Calculated properties

With MACE-MPA-0 (machine-learned potential), we obtain for trigonal TaTi2Si2C5 (space group P3m1, No. 156) a V/N of 12.3 Å³ per atom.